Computed values

formula  space group  case  functional  CBM depth below vacuum [eV]
GeHgSe(010) surface  No. 31  outermost layer Hg, subsurface Ge, from the bulk band edges  hybrid DFT (HSE06)  4.10
Ge3TeSe2  P3m1  (10-10) surface, ending in half a plane of GeSe over GeSe, from the bulk band edges  hybrid DFT (HSE06)  4.06